Calculated properties

HgCdTe2 (P3m1) | r2SCAN+rVV10 | linear thermal expansion coefficient α_a at room temperature: 3.2 ppm/K | α_b (300 K): 3.2 ppm/K | c-axis CTE at room temperature: 4.8 ppm/K
AgBiSCl2 (Cmcm) | r2SCAN + SOC (remark: The undoped crystal's own electrons and holes change the coefficient by 10 μV/K or more up to 10¹⁹ per cm³ at 900 K, and the second set's often at heavier doping and lower temperature too. Those values hang on the gap, and on giving electrons and holes the same relaxation time. r2SCAN usually makes a gap too narrow. HSE06 gives these bands a gap of 1.55 eV) | intrinsic electrical conductivity in the a direction divided by the relaxation time at 600 K: 0.0016 ×10¹⁸ per Ω m s | intrinsic electrical conductivity in the a direction divided by the relaxation time at 900 K: 0.059 ×10¹⁸ per Ω m s | b-axis electrical conductivity per relaxation time σ/τ of the undoped material at 600 K: 0.00043 ×10¹⁸ per Ω m s | b-axis electrical conductivity per relaxation time σ/τ of the undoped material at 900 K: 0.013 ×10¹⁸ per Ω m s | relaxation-time-normalized electrical conductivity of the undoped crystal parallel to the c axis at 600 K: 0.0011 ×10¹⁸ per Ω m s | relaxation-time-normalized electrical conductivity of the undoped crystal parallel to the c axis at 900 K: 0.038 ×10¹⁸ per Ω m s